PBEsol ΔSCF on HSE06 geometries gives a Ge atom (bonded to 1 F at 1.78 Å and 3 Ge at 2.45 to 2.46 Å; bonded to the added F; 0.7 Å into the Ge from the interface) at a Ge dangling bond (backed by three Ge) with added F (charge 0; 0.1 Å into the amorphous HfO2 from the interface) in a stack of HfO2 on Ge(001) (remark: atoms' shifts narrowly missed their lab check; one small model of the interface; includes a wider rearrangement of the stack; atoms move off their sites) a ΔBE(Ge 2p) vs. the interior mean of defect-free Ge of -0.05 eV, a germanium 2p chemical shift excluding final-state screening, referred to the average photoemission line inside the Ge without the defect of -0.30 eV and a Ge 2p XPS shift, screening part (ref. average peak position inside defect-free germanium) of 0.25 eV.
PBEsol ΔSCF on HSE06 geometries gives a Ge atom (bonded to 3 Si at 2.39 to 2.72 Å and 1 Ge at 2.43 Å; 2.1 Å from the defect's centre; 7.7 Å into the Si0.75Ge0.25 from the other interface) at a Si vacancy (charge -2; 8.9 Å into the Si0.75Ge0.25 from the interface) in a stack of SiO2 on Si0.75Ge0.25(001) strained to Si (remark: atoms' shifts narrowly missed their lab check; one small model of the interface; the alloy is an ordered stand-in) a XPS binding-energy shift of Ge 2p from the same atom's defect-free value of -0.83 eV, an initial-state part of the defect-induced Ge 2p BE shift (same atom, with vs. without the defect) of -0.70 eV and a screening part of the defect-induced Ge 2p core-level shift (same atom, with vs. without the defect) of -0.13 eV.